First-principles data

pristine monoclinic HfO2(001), O atom (bonded to C, and to Hf of the surface) of intact adsorbed CoCp(CO)2, adsorbed at a surface density of 0.95 × 10¹⁴ per cm²
functional: r2SCAN ΔSCF on r2SCAN+rVV10 geometries
remark: its lab check passed, but had no case like this; the surface is metastable, as it has a lower form; a bond of the surface opens
initial-state part of the O 1s shift (relative to the substrate's own line): 0.58 eV

amorphous In-Ga-Zn-O (In:Ga:Zn = 4:1:1), In atom (bonded to 4 O; to 5 O without the defect; 2.47 Å from the defect) at an O vacancy (charge 0; the missing O was bonded to 4 In; nearest metals In at 2.0 Å, In at 2.1 Å, In at 2.5 Å, In at 2.7 Å and Ga at 3.4 Å)
functional: HSE06 on r2SCAN geometries
remark: such values missed their lab check, which had only other elements; a learned potential made the glass
quadrupole coupling C_Q of ¹¹⁵In: -277 MHz

an intermediate of the gas-phase ligand exchange Cu(hfac)(vtms) + BH3 → CuH(vtms) + BH2OC(CF3)(CHC(CF3)(O)), singlet, with both the old and the new bonds; hfac: hexafluoroacetylacetonate, vtms: vinyltrimethylsilane, SiC5H12
functional: PBE0-D3(BJ)//ωB97X-D3(BJ)
remark: not checked against measurements
enthalpy at 298 K relative to the separated reactants: -92.8 kJ/mol

AlI3 adsorbed on Al-terminated Al3Ti(110) precovered with 17.1 Al per nm², 1.4 nm² cell
functional: r2SCAN+rVV10//rev-vdW-DF2
remark: the same calculation in rev-vdW-DF2 missed its lab check on clean surfaces; the surface itself rearranges
adsorption energy (negative if bound): -1.40 eV

amorphous gallium-zinc oxide (2:1 Ga:Zn), 15 non-hydroxyl O atoms (those within 4 Å of the defect) at interstitial H (charge +1; as a hydroxyl; nearest metals Ga at 2.3 Å, Zn at 2.5 Å, Zn at 2.5 Å, Ga at 2.9 Å and Ga at 3.1 Å)
functional: r2SCAN meta-GGA
remark: not checked against measurements; a learned potential made the glass; without the cell's charged background, about 0.2 eV higher per unit of positive charge
mean initial-state O 1s binding-energy shift (relative to the same atoms without the defect): 0.16 eV

cubic TiC (Fm-3m), substitutional La impurity at the Ti site
functional: PBEsol on r2SCAN geometries
remark: not checked against measurements
solution energy (against bulk La and bulk Ti): 7.27 eV

Gd-doped polar orthorhombic HfO2 (Pca2₁) with Gd on 6.25% of cation sites and charge-compensating vacancies on 1.56% of O sites, biaxially strained (+1%) (001) film, single Hf30Gd2O63 SQS, coherent polarization reversal, O-crossing path through Pbcm (cation planes traversed)
functional: r2SCAN+rVV10
remark: 4f levels left out
volume per cation site (at the transition state): 33.17 Å³
computed band gap (at the transition state): 3.8 eV

MgO (Fm-3m), B on Mg's site next to Ti on Mg's site, in its lowest form at each charge
functional: HSE06 hybrid DFT
remark: the supercell may bias an open shell's anisotropy; not checked against measurements
lowest principal value of the elastic dipole (positive if it expands the crystal) (charge +2, Fermi level at the valence band top): 3.0 eV
middle principal value of the elastic dipole (positive if it expands the crystal) (charge +2, Fermi level at the valence band top): 4.4 eV
highest principal value of the elastic dipole (positive if it expands the crystal) (charge +2, Fermi level at the valence band top): 10.2 eV

cubic W (Im-3m), Ga–vacancy pair moving on the W sublattice, path: the lowest for long-range travel
functional: GGA-PBEsol
remark: this method missed its lab check
migration barrier at a hydrostatic volume change of -1.5%: 2.024 eV
migration barrier at a hydrostatic volume change of +1.5%: 2.017 eV
migration barrier at -2% biaxial strain in the (110) plane in the most favourable orientation: 1.936 eV
migration barrier at +2% biaxial strain in the (110) plane in the most favourable orientation: 1.916 eV
migration barrier at -1% strain under uniaxial stress along [100] in the most favourable orientation: 2.007 eV
migration barrier at +1% strain under uniaxial stress along [100] in the most favourable orientation: 2.001 eV

AlEt3 adsorbed on bare bixbyite In2O3(111), adsorbed as the whole molecule, 0.56 per square nanometre
functional: RPBE-D3//r2SCAN+rVV10
remark: not checked against measurements; counts from the monomer, though the vapour can be largely dimers; at best metastable, as a reacted form is lower in r2SCAN+rVV10
adsorption energy (negative if bound): -1.88 eV

N_Si at a Si dangling-bond site backed by three Si atoms near the Si(001)/Si2N2O interface, Si side of interface 2, d = 1.0 Å
functional: HSE06 hybrid DFT
remark: one site in one model
net spin moment (charge state -1): 1 μB
length of the N atom's shortest bond, to Si (charge state -1): 1.671 Å
intrinsic atomic orbital (IAO) charge of the N atom (charge state -1): -1.08 e
largest Hirshfeld spin of one atom, on Si (charge state -1): 0.52 μB

Si-terminated C49-TiSi2(021) with Ge in place of one Si atom 0.3 Å below the surface, a < c < b setting
functional: r2SCAN+rVV10 on rescaled rev-vdW-DF2 geometries
remark: the same calculation in rev-vdW-DF2 missed its lab check on pure metals; the real surface would probably be partly covered by its own adatoms
substitution energy (Ge taken from solid Ge, Si returned to solid Si): -0.30 eV
segregation energy (from the like site 5.1 Å deep, negative if this site is favored): -0.57 eV

gaseous ZrF4(OMe2), name: (dimethyl ether)tetrafluorozirconium
functional: binary-encounter-Bethe (BEB) theory on G0W0 levels//ωB97X-D3(BJ)
remark: not checked against measurements
total electron-impact ionization cross section at 200 eV: 13.9 Å²
total electron-impact ionization cross section at 500 eV: 8.87 Å²
total electron-impact ionization cross section at 1000 eV: 5.57 Å²

aqueous Ge(OH)-Ge at a corner of a ten-atom cage cut from germanium and capped with H, as on a (111) face, before any attack on the bond shown by the dash
functional: ωB97M-V/SMD//B3LYP-D4
Ge-Ge Wiberg bond order (bond to the leaving group): 0.95
intrinsic atomic orbital charge on the central Ge: 0.48 e
intrinsic atomic orbital charge on the leaving Ge: 0.14 e
HOMO energy: -8.569 eV
LUMO energy (may be a diffuse state): 0.676 eV

Ru (P63/mmc), cleavage through a sheet of Ta on Ru sites in the (0001) plane, 7.9 Ta per nm² or 1 per 2 primitive cells of the plane, neutral cell, cut between atomic planes 2.13 Å apart
functional: r2SCAN meta-GGA
rigid separation energy (at a rigid opening of 0.25 Å): 0.420 J/m²
rigid separation energy (at a rigid opening of 0.45 Å): 1.093 J/m²
rigid separation energy (at a rigid opening of 0.59 Å): 1.619 J/m²
rigid separation energy (at a rigid opening of 0.65 Å): 1.847 J/m²
rigid separation energy (at a rigid opening of 0.9 Å): 2.753 J/m²
rigid separation energy (at a rigid opening of 1.4 Å): 4.154 J/m²

clean (11-20) face of InN, reaction N2H4(g) → NH2* + NH2* (dissociative adsorption; NH2 goes to the N atom and NH2 to the In atom) at two bonded surface atoms (bare In and bare N), slab model with a 1.40 nm² lateral cell
functional: rev-vdW-DF2//r2SCAN+rVV10
remark: r2SCAN+rVV10 missed its lab check on barriers; a higher saddle may lie on the way
activation barrier (from the adsorbed state): 3.02 eV
transition-state energy (relative to the separated reactants): 1.17 eV
reverse barrier: 2.67 eV

hydroxylated m-ZrO2(-111) surface with 4.5 nm⁻² of bridging OH, reaction O-H* + Zr(OtBu)4 → O-Zr(OtBu)3* + tBuOH (first ligand exchange), simulation box cross-sectional area: 1.33 nm2
functional: RPBE//r2SCAN+rVV10
remark: r2SCAN+rVV10 missed its lab check on barriers
activation barrier (from the adsorbed state): 0.63 eV
transition-state energy (relative to the separated reactants): 2.43 eV
reverse barrier (from the adsorbed products): 0.02 eV

amorphous In-Ga-Zn oxide (In:Ga:Zn = 2:1:2), O atom (bonded to 3 In and 1 Zn at 2.03 to 2.41 Å), defect-free, quenched sample 6
functional: HSE06 on r2SCAN geometries
remark: such values missed their lab check; a learned potential made the glass
quadrupole coupling C_Q of ¹⁷O: 2.25 MHz

4H-SiC, defect pair of a substitutional Be impurity at the Si site and an O interstitial defect, polytype 4H, total charge Q = 0, local symmetry Cs
functional: PBEsol at r2SCAN's lattice
bond length Be-O (at the defect, 96-site cell, one k-point): 1.512 Å

amorphous In-Zn oxide (In:Zn = 1:2), Zn atom (bonded to 4 O; to 5 O without the defect; 3.84 Å from the defect) at an O vacancy (charge +2; the missing O was bonded to 2 In and 2 Zn; nearest metals Zn at 1.7 Å, In at 2.2 Å, In at 2.3 Å, Zn at 2.9 Å and Zn at 3.2 Å)
functional: HSE06 on r2SCAN geometries
remark: such values missed their lab check; a learned potential made the glass
quadrupole coupling C_Q of ⁶⁷Zn: 25.6 MHz

(0001)-oriented wurtzite-phase ZnO, surface-hydroxylated to 5.6 bridging OH groups/nm², N atom (bonded to 2 C and Hf; one of 2 alike) of intact adsorbed Hf(NMe2)4, adsorbed at a surface density of 0.92 × 10¹⁴ per cm²
functional: PBEsol ΔSCF on r2SCAN+rVV10 geometries
remark: its lab check passed, but had no case like this; the slab has an unscreened polarization field; the slab's own field lowers the top's lines by roughly 0.2 eV against the substrate's; a bond of the surface opens
core-level N 1s binding energy (from the vacuum level of the adsorbate-free surface, calibrated to one measured line): 400.57 eV

dehydrated a-SiO2 (strained, exposed Si sites, 1.4 free OH nm⁻²), surface Si atom (bonded to 4 O, and to O of the adsorbate; 1.5 Å below the adsorbate-free surface's top heavy atom) beside intact adsorbed O3, adsorbed at a surface density of 0.69 × 10¹⁴ per cm²
functional: r2SCAN+rVV10
remark: one small patch, and a learned potential made the glass; the surface is metastable, as it has a lower form
shortest bond length Si-O: 1.70 Å
longest bond length Si-O: 1.78 Å
bond length Si-O (to the adsorbate): 1.75 Å

reaction Ni(cyclo[C(CHCH3)CHCHCHCH])(EtCp)* → Ni(EtCp)* + cyclo[C(CHCH3)CHCHCHCH]* on Al/Ni-terminated NiAl(110)
functional: harmonic transition-state theory on optB88-vdW//rev-vdW-DF2
remark: the same calculation in rev-vdW-DF2 missed its lab check on barriers; an adsorbate's ring lies on the surface, and has nearly left its metal; no saddle, as the path falls straight to the products
log10 of the forward rate constant in s⁻¹ (200 °C): 11.6
log10 of the forward rate constant in s⁻¹ (300 °C): 11.9
log10 of the forward rate constant in s⁻¹ (400 °C): 12.1

reaction Mo(PhMe)2* → Mo(cyclo[C(CH2)CHCHCHCHCH])(PhMe)* + H* on Mo(110) precovered with 9.1 O per nm², slab area 1.75 × 10⁻¹⁴ cm² per cell
functional: RPBE//rev-vdW-DF2
remark: the barrier may be too high, as the path starts above the reactants' lowest state; the layer rearranges into a higher form than its reference, and a lower one may exist; it binds differently on the clean surface; the clean surface's cell may differ in width
energy of the transition state less that on the clean surface, both relative to the gas: 1.55 eV

Si at the C site near the SiO2/polar 4H-SiC interfaces, model no. 3, 0.7 Å from the SiO2/4H-SiC(0001) interface (Si face, interface 1), on the SiC side, site bonded to 4 Si
functional: HISS
remark: one site in one model; a metastable level in HSE06; the same calculation in HSE06 missed its lab check
transition level above valence band of 4H-SiC (+2/+1): 0.49 eV
transition level above valence band of 4H-SiC (+1/0): 0.11 eV

the gas-phase dissociative ionization e⁻ + SiF3(iPr-amd) → SiF2(iPr-amd) + F⁺ + 2 e⁻, iPr-amd: N,N'-diisopropylacetamidinato
functional: B2GP-PLYP-D3(BJ)//ωB97X-D3(BJ)
remark: not checked against measurements
thermochemical threshold energy at 0 K: 24.25 eV

diffusion of cobalt along the Σ5 (310)[001] symmetrical tilt grain boundary in body-centered cubic niobium
functional: r2SCAN meta-GGA
remark: this method missed its lab check
migration barrier of the pair of substitutional Co and a vacancy on Nb sites (along [001]): 1.58 eV
migration barrier of the pair of substitutional Co and a vacancy on Nb sites (along [1-30]): 1.58 eV

hydroxylated (0001) surface of α-Al2O3 with a bridging OH density of 15.3 nm⁻², Ta atom (in a molecule with no bond to the surface; bonded to 5 N) of intact adsorbed Ta(NMe2)5, adsorbed at a surface density of 0.73 × 10¹⁴ per cm²
functional: PBEsol ΔSCF on r2SCAN+rVV10 geometries
remark: its lab check passed, but had no case like this; its calibration, in a metal, may not carry over; less sure for a transition metal in a compound
core-level Ta 4f7/2 binding energy (from the vacuum level of the adsorbate-free surface, calibrated to one measured line): 28.20 eV

adsorbed PH3 → adsorbed PH2 + adsorbed H on η2-CuAl(001) with Al/Cu termination, lattice axes labelled so that b < c < a
functional: RPBE//rev-vdW-DF2
activation barrier from the adsorbed reactant: 0.58 eV
energy of the transition state relative to the gas-phase reactant: 0.31 eV

a shorted capacitor of wurtzite Zn0.67Mg0.33O (0001) between W-ended WN(0001) electrodes, 8 cation planes thick, ordered alloy with zigzag chains of the rarer cation, NiAs-type WN strained to fit the film, single domain
functional: PBEsol with a finer k-mesh on r2SCAN+rVV10 geometries
remark: the same calculation in HSE06 missed its lab check; an interface reacted; carriers spilled into the film in r2SCAN+rVV10, so barriers and fields reflect a pinned band edge, not the interface
electron barrier (interface that the polarization points away from): -0.68 eV
electron barrier (interface that the polarization points toward): -0.87 eV
hole barrier (interface that the polarization points away from): 2.29 eV
hole barrier (interface that the polarization points toward): 2.49 eV

amorphous indium-gallium oxide (1:5 In:Ga), Ga atom (bonded to 4 O; 3.55 Å from the defect) at interstitial H (charge -1; as H on metal; nearest metals In at 1.8 Å, In at 2.0 Å, Ga at 2.8 Å, Ga at 2.8 Å and In at 3.2 Å)
functional: LAK on r2SCAN geometries
remark: such values missed their lab check; a learned potential made the glass; usually not the lowest form at this charge; includes a lasting rearrangement of the glass
quadrupole coupling C_Q of ⁷¹Ga: 8.6 MHz

reaction in which H2O2 in water oxidizes the aluminum–phosphorus bond of the AlP model cluster Al(OH)2(H2O)-PH2, reactants plus 3 explicit H2O, etchant conc. 1 M, multistep oxidative route
functional: PBE0-D3(BJ)/SMD//B3LYP-D4
remark: this method missed its lab check; the change with temperature is unreliable; B3LYP-D4 and ωB97M-V disagree, so the saddle may be misplaced; the metal has fewer neighbors than in many solids, so may react far more easily than its film; the metal may hold too few waters; ωB97M-V's barriers on metals are below measured ones
log10 of the Eyring rate per bond in s⁻¹ (80 °C, 1 mol/L of etchant): 4.6